First-principles data

* HfTi2Al5 [I4/mmm]: linear response in r²SCAN EPC constant λ 0.32
* SnPdPr [No. 189]: linear response in r²SCAN EPC constant λ 0.19
* Al3Pt2PdPr3 [No. 189]: linear response in r²SCAN EPC constant λ 0.55
* Y2CuAl3 [R-3m], spin-orbit: if heavy: linear response in r²SCAN EPC constant λ 0.37